NbMoS<sub>2</sub>Se<sub>2</sub> (P3m1)
functional: r2SCAN+D3(BJ)
electronic DOS in a window of about ±0.4 eV centered on the Fermi energy: 0.385 states/eV per atom

Ti<sub>3</sub>Pt (Pm-3n), Lu substituting for Pt, 1 in 8
functional: SCAN+rVV10
electronic DOS in a window of about ±0.4 eV centered on the Fermi energy: 1.136 states/eV per atom

Mg<sub>2</sub>La<sub>3</sub>Ga<sub>9</sub> (C2/m)
functional: hybrid DFT (HSE06)
electronic DOS in a window of about ±0.4 eV centered on the Fermi energy: 0.289 states/eV per atom

Zr<sub>5</sub>Si<sub>3</sub>N (P-31m)
functional: r2SCAN+SOC
electronic DOS in a window of about ±0.4 eV centered on the Fermi energy: 0.412 states/eV per atom

TaTi5 (P6/mmm)
functional: DFT (r2SCAN)
electronic DOS in a window of about ±0.4 eV centered on the Fermi energy: 1.100 states/eV per atom
ΔE<sub>mix</sub> vs. P6/mmm Ti and P6/mmm Ta: -2.816 meV atom⁻¹

Sc3PdGa2 (P4/mmm)
functional: WC
electronic DOS in a window of about ±0.4 eV centered on the Fermi energy: 0.597 states/eV per atom

Fe6SiSnGe (P-6)
functional: WC
electronic DOS in a window of about ±0.4 eV centered on the Fermi energy: 0.790 states/eV per atom
spin polarization around the Fermi energy: -68.09 %
max. atomic spin moment m<sub>s</sub>: 2.277 μ_B
alloy formation enthalpy from the P-62m parent compounds Fe<sub>6</sub>SiGe<sub>2</sub> and Fe<sub>6</sub>SiSn<sub>2</sub>: 7.174 meV atom⁻¹

ZrSeTe (Cm)
functional: HSE06+D3(BJ)
electronic DOS in a window of about ±0.4 eV centered on the Fermi energy: 0.141 states/eV per atom